crystal & symmetry & case & functional & result & experimental value \\
\hline
Heusler Ru$_{2}$MnGe & - & - & r2SCAN & mean atomic volume 13.3 Å³ per atom & - \\
ordered Sc$_{2}$Mg$_{0.5}$Zn$_{0.5}$Cu$_{2}$ & P4/m, #83 & - & r2SCAN & mean atomic volume 17.1 Å³ per atom & - \\
Co$_{3}$RuAl$_{4}$ & Im$\bar{3}$m, #229 & (321) surface, non-spin-polarized & r2SCAN & surface formation energy 2.90 J/m^2 & - \\
Al$_{4}$V$_{2}$O$_{9}$ & P$\bar{3}$c1, #165 & - & HSE06 & formation enthalpy -3.00 eV/atom & - \\
K$_{3}$ScF$_{6}$ & C2/c, #15 & non-spin-polarized & r2SCAN+rVV10 & theoretical density 2.87 g/cc; cohesion energy 4.84 eV/atom & - \\
BaAu$_{2}$SnS$_{4}$ & I222, #23 & - & r2SCAN & theoretical density 6.03 g/cc; E$_{compound}$ − E$_{competing}$ phases 19 meV atom⁻¹; cohesion energy 3.88 eV/atom & BaAu2SnS4 (orthorhombic, C2221): density = 6.34 g/cm³ (calculated from lattice parameters) \\
Sc2AlSb3O12 & P21/c & - & r2SCAN+rVV10 & G 109 GPa; Young's modulus 278 GPa & - \\
HgAl$_{2}$GeAs$_{4}$ & Pmn2$_{1}$, #31 & - & r2SCAN+rVV10 & formation enthalpy -0.28 eV/atom & - \\
Re$_{8}$Al$_{9}$Ge$_{7}$ & P4mm, #99 & - & r2SCAN & mean atomic volume 14.3 Å³ per atom & - \\
PtBe & P2$_{1}$3, #198 & - & r2SCAN & G 75 GPa; Young's modulus 201 GPa & - \\
Ti$_{3}$C & P$\bar{3}$m1, #164 & (0001) surface & PBEsol & workfunction 4.70 eV & - \\
Pt15MoS16 & I-4 & - & r2SCAN & mean atomic volume 17.4 Å³ per atom & - \\
Ac$_{2}$Mo$_{3}$S$_{12}$ & C2/c, #15 & - & HSE06 & calculated smallest direct gap 1.59 eV; calculated E$_{g}$ (with SOC) 1.53 eV & - \\
RbTi2N3 & Cmc21 & - & r2SCANh & calculated smallest direct gap 2.44 eV; theoretical density 4.17 g/cc; E$_{compound}$ − E$_{competing}$ phases -12 meV atom⁻¹ & - \\
La$_{12}$Ru$_{36}$Si$_{23}$C & P$\bar{6}$m2, #187 & - & PBEsol & theoretical density 8.50 g/cc; E$_{compound}$ − E$_{competing}$ phases 104 meV atom⁻¹; electronic density of states at the Fermi level N(E$_{F}$) 0.81 per eV per atom & - \\
ordered TiCuGe$_{0.5}$Si$_{0.5}$ & P4/nmm, #129 & - & r2SCAN & magnetization M 0.00 Bohr magnetons per atom & - \\
ScAlSe3 & Pnma & - & r2SCAN & magnetization M 0.00 Bohr magnetons per atom & - \\
perovskite CaPbO$_{3}$ & - & - & HSE06 & calculated smallest direct gap 1.76 eV; calculated E$_{g}$ (with SOC) 1.75 eV; theoretical density 7.24 g/cc; E$_{compound}$ − E$_{competing}$ phases 26 meV atom⁻¹ & - \\
Ti$_{3}$B$_{5}$O & P$\bar{3}$m1, #164 & - & r2SCAN & theoretical density 4.30 g/cc; E$_{compound}$ − E$_{competing}$ phases 105 meV atom⁻¹; cohesion energy 6.69 eV/atom; electronic density of states at the Fermi level N(E$_{F}$) 0.35 per eV per atom & - \\
Cs$_{2}$NaTaTe$_{4}$ & Fddd, #70 & - & r2SCAN+rVV10 & formation enthalpy -0.94 eV/atom & - \\
Sc$_{5}$PS$_{4}$ & Immm, #71 & - & r2SCAN & theoretical density 3.56 g/cc; E$_{compound}$ − E$_{competing}$ phases 9 meV atom⁻¹; cohesion energy 5.59 eV/atom; electronic density of states at the Fermi level N(E$_{F}$) 0.47 per eV per atom & - \\
AcAsS & P4mm, #99 & - & r2SCAN & formation enthalpy -1.87 eV/atom & - \\
Ru$_{4}$GaAl$_{4}$Ge & Pmma, #51 & - & r2SCAN-L & formation enthalpy -0.56 eV/atom & - \\
Cu$_{2}$WTe$_{4}$ & I$\bar{4}$2m, #121 & - & rev-vdW-DF2 & interlayer sliding barrier 7.01 meV/Å²; interlayer sliding barrier (at the harder gap if there are two) 7.01 meV/Å² & - \\